{"formula": "Bi2Ba2O5", "sg": "P4/mmm", "xc": "r2SCAN meta-GGA", "N(E_F) including spin-orbit coupling [per eV per atom]": 0.06}